Simulation summary

- orthorhombic AgNO3 (lunar caustic) (space group P2_12_12), (001) face, 10.2 Å thick: DFT-PBEsol CBM depth below vacuum 4.39 eV
- Mg1 N2 Zr1, (001) thin film, thickness ≈ 11 Å, indexed as {11-20} in the underlying hexagonal cell: SCAN+rVV10 CBM depth below vacuum 1.90 eV
- Ge6SnSe8 (space group R-3), sheet, 2 layers: r2SCAN+rVV10 CBM depth below vacuum 4.79 eV
- rhombohedral Bi1 Ni1 Sn1 (space group R-3m), (11-20) face, 4.2 Å thick: DFT-HSE06 (remark: doubtful) CBM depth below vacuum 4.14 eV